Simulation summary

Sn₄Ge₃PbSi₂ in R3m, rhombohedral by MS2 (remark: doubtful: it includes the strain energy of another functional's geometry) => energy of mixing from Sn4Ge3Si3 and Sn4Ge3Pb3 in the R3m structure 46.63 meV/atom